Compound & Space group & System & Method & Remark & Result \\
\hline
interstitial H in amorphous In-Ga-Zn oxide (In:Ga:Zn = 2:1:3) & - & 162-atom sample no. 2, Fermi level at the conduction band minimum, against ½H2 & HISS & a learned potential made the glass; not checked against measurements; includes a lasting rearrangement of the glass & formation energy at the energetically preferred site for a hydroxyl beside a pair of trapped electrons, net charge -1 -0.05 eV \\
w-GaN:Gd with Gd at 8.33% of cation sites & - & (0001) film at -3% biaxial strain, one quasi-random Ga44Gd4N48 cell & DFT-LDA & not checked against measurements & unit-cell dimension a 3.113 Å; c-axis length 5.286 Å \\
4H-silicon carbide & - & Co incorporated on the Si sublattice (Co_Si), 4H polytype, hexagonal (h) Si site, charge -2, 3 unpaired electrons, no free-carrier scattering, 1e20 defects/cm³, averaged over directions & HSE06 (partly with r²SCAN force constants) + T-matrix and Boltzmann transport & the same calculation in r2SCAN missed its lab check on dopants that give free carriers; the defect's scattering is probably a little low; leaves out scattering by the defect's spin or reorientation; from a small supercell, whose images affect the defect strongly & lattice thermal conductivity (LTC) at T = 200 K 398 W/mK; lattice thermal conductivity (LTC) at T = 400 K 160 W/mK; lattice thermal conductivity (LTC) at T = 600 K 107 W/mK \\
InGaZnO4 with an amorphous structure & - & Ga atom (bonded to 5 O; 3.93 Å from the defect) at an O vacancy (charge +2; the missing O was bonded to 3 In and 1 Ga; nearest metals Ga at 2.2 Å, In at 2.2 Å, In at 2.3 Å, In at 2.6 Å and Ga at 3.4 Å) & r2SCAN meta-GGA & such values missed their lab check; a learned potential made the glass & ⁷¹Ga quadrupolar coupling constant C_Q 7.9 MHz; EFG asymmetry parameter η 0.30 \\
α-aluminum fluoride & - & Mg incorporated on the Al sublattice (Mg_Al) & r²SCAN with HSE06 band edges & a further charge may be stable; this method missed its lab check & highest stable charge state 0.00 e; q_min (lowest stable charge state) -1 e \\
adsorbed NO on the Si-terminated (112) surface of tetragonal MoSi2 & - & 1.24 nm² cell & rev-vdW-DF2 & not checked against measurements; the surface itself rearranges; at best metastable in rev-vdW-DF2; a forced packing, past saturation & average adsorption energy per adsorbate at a coverage of 10.5 nm⁻² (negative if bound) -2.20 eV \\
Ru(0001) with 1.0 Cl per nm² on its terrace & - & etch step *RuO2 + *Cl → RuO2Cl(g) (the Ru is an adatom, and takes Cl from the terrace), 1.01 nm² cell & rev-vdW-DF2//r²SCAN+rVV10 & not checked against measurements; a structure isn't fully relaxed; the open-shell product is less sure & effective barrier including desorption, defined as the largest rise from any state to a later state 5.17 eV \\
glassy phosphosilicate network of composition Si32P4O74 with 0.125 P atoms per Si & - & reaction Si-O + HBr → Si-Br + H-O of one molecule with one Si-O bond, at one 1.63 Å bond picked for a low transition state, with the attacked Si bonded to 4 O, and the leaving O to 2 Si at an angle of 126° to the bond & PBE0-D3(BJ) on r²SCAN+rVV10 geometries & the glass is a bond-switching model; the attacked bond doesn't fully break & calculated E_g(Γ) at the transition state 6.21 eV; calculated E_g(Γ) of the product cell 6.97 eV \\
Ir(111), with a quarter layer of O in fcc hollows (2×2) & - & C atom (bonded to 3 C and Ru; one of 2 alike) of intact adsorbed Ru(EtCp)2, coverage 0.98 per nm² & r²SCAN on r²SCAN+rVV10 geometries & partly dissociated, with a bond stretched by over 18% & C Bader charge (ground state) -0.03 e; highest minus lowest initial-state C 1s core-level shift (CLS) among like atoms 0.16 eV \\
reaction cyclo[C(CH3)CHC(CH3)OSiO]* → SiOC(CH3)(CHC(CH3)(O))* on Rh(111) & - & - & RPBE//rev-vdW-DF2 & - & E_a from the adsorbed reactant 1.22 eV \\
thermally activated ALD of PtSi using Pt(CH2CHCH2)2/SiH3CH3 cycles on PtSi(011) terminated by silicon (cell edges b < a < c) & - & doses: 10 Pa for 2 s then 100 Pa for 10 s, with 5 s purges & a mean-field microkinetic model on optB88-vdW//rev-vdW-DF2 (worse than guessing on published processes) & this model missed its lab check; growth from the precursor alone may be false; the model has no sink for the precursor's carbon, so any that stays limits growth; saturation is unsure, as dense layers rebuild the surface; no growth of PtSi, with solid C favoured; that may be false, as this functional puts deposition too far uphill; not yet steady & net Pt growth per cycle at 200 °C 0.00 atoms/nm²; net Si growth per cycle at 200 °C 0.00 atoms/nm²; net Pt growth per cycle at 300 °C 0.0080 atoms/nm²; net Si growth per cycle at 300 °C 0.0092 atoms/nm² \\
cubic yttrium oxide & No. 206 & Zn incorporated on the Y sublattice (Zn_Y), in its lowest form at each charge & HSE06 hybrid DFT & it may have changed its form; not checked against measurements & ΔE_f (q = -1, E_F = E_VBM) at a hydrostatic volume change ΔV/V_0 = +1.5% 46 meV; strain-induced change in formation energy of the defect in charge state -1 with the Fermi level at the valence band maximum, most favourable orientation, (001) biaxial strain of +2% -35 meV \\
polar Pca2₁ phase of ZrO2 with 6.25 cat.% Fe and compensating vacancies on 1.56% of O sites & - & stress-free, one quasi-random Zr30Fe2O63 cell, uniform polarization reversal with oxygen crossing the cation planes, through Pbcm & HSE06 on r²SCAN+rVV10 geometries & - & calculated band gap (at the transition state) 3.80 eV \\
oxygen-deficient m-Hf0.25Zr0.75O2, S.G. P21/c, 3.12% of the oxygen sublattice vacant without charge compensation & - & stress-free, one quasi-random Zr24Hf8O62 cell & r²SCAN+rVV10 & not checked against measurements & total energy relative to the ferroelectric orthorhombic phase (Pca21) -29.2 meV per formula unit \\
diamond cubic silicon & - & H–Pt defect pair (H_i–Pt_Si), charge 0, spin 1/2, about Cs symmetry, nucleus: Pt with 1 H at 1.62 Å and 4 Si at 2.37 to 2.38 Å, part of the defect and with the most spin & HSE06 hybrid DFT & transition-metal guests' couplings missed their lab check; the orbital term is left out, and may be large & anisotropic ¹⁹⁵Pt hyperfine coupling constant b (A∥ = a + 2b) 270 MHz \\
amorphous oxide with a metal composition of In:Ga:Zn = 1:4:1 & - & Ga atom (with a share of the trapped electrons; neighbours O at 1.86 and 1.94 Å; H at 2.15 Å; nearest metal Zn at 2.40 Å; 2.15 Å from the defect) at an O vacancy holding one H (charge -1; as H on metal; the missing O was bonded to 3 Ga; nearest metals Ga at 1.8 Å, Ga at 2.2 Å, Ga at 2.4 Å, Ga at 2.8 Å and Zn at 3.2 Å) & LAK ΔSCF on r²SCAN geometries & not checked against measurements; a learned potential made the glass; it may ionize in a larger cell; metals trap two of the electrons, and in HSE06 such forms are almost never as stable as charge +1; without the cell's charged background, about 0.2 eV higher per unit of positive charge & core-electron binding energy shift ΔCEBE of Ga 2p from the Ga mean in the defect-free film -0.84 eV \\
bare Cu(111) & - & inhibitor layer of phenol (bound by phenol → C6H5O* + ½ H2), 1.48 nm² cell & r²SCAN+rVV10 & this method missed its lab check on layers' densities and losses; the full layer is bonded otherwise than a lone molecule & stepwise reaction energy per added molecule for a coverage increase from 4 to 4.7 molecules/nm² -0.79 eV; stepwise reaction energy per added molecule for a coverage increase from 4.7 to 5.4 molecules/nm² -0.01 eV \\
gaseous Mn(CO)⁻ & - & quintet, anion of: carbonylmanganese & ωB97M-V//ωB97X-D3(BJ) & spin-contaminated & spin-state splitting E_el(septet) − E_el(quintet) 0.31 eV \\
w-aluminum nitride & - & As interstitial (As_i), charge -1, no free-carrier scattering, 1e20 defects/cm³ & PBEsol (partly with r²SCAN force constants) + T-matrix and Boltzmann transport & the same calculation in r2SCAN missed its lab check on dopants that give free carriers; the defect's scattering is probably a little low; rough, as an atom is too loosely held to be harmonic & κ_L (⊥ c, 300 K) 60.0 W/mK; κ_ph(300 K) along c 71.5 W/mK \\
SiHI adsorbed on Si-terminated ZrSi2(021) (axes c < a < b) & - & - & r²SCAN+rVV10//rev-vdW-DF2 & the same calculation in rev-vdW-DF2 missed its lab check & formation energy (gas-phase references: SiH4, HI, H2) -1.83 eV \\
Si vacancy with added H near the interface of HfO2/SiO2 on Si0.75Ge0.25(001) strained to Si & - & 3.1 Å into the Si0.75Ge0.25 from interface 1, the upper (001) face of Si0.75Ge0.25 against SiO2 & TASK & one site in one model; a metastable level in HSE06; the same calculation in HSE06 missed its lab check & 0/-1 trap level above the Si0.75Ge0.25 valence band edge 0.27 eV \\
Sn on N's site in free-standing monolayer h-BN & - & - & rev-vdW-DF2 & depends on the cell's size; a lower bound, as the guest's own compounds aren't counted; not checked against measurements & B-rich formation energy for charge state q = 0, with tin supplied from α-Sn 5.65 eV; N-rich formation energy for charge state q = 0, with tin supplied from α-Sn 8.20 eV \\
gas-phase dissociation BMe2(OtBu) → BMe(OtBu) + CH3 & - & - & ωB97M-V//ωB97X-D3(BJ) & not checked against measurements & bond cleavage energy at 0 K 4.32 eV \\
monoclinic hafnium oxide & - & As incorporated on the Hf sublattice (As_Hf), with the pure elements as reservoirs & rev-vdW-DF2 with HSE06 band edges & not checked against measurements & formation energy (E_F = E_g/2) 7.64 eV; stable charge state q at midgap E_F -1 e \\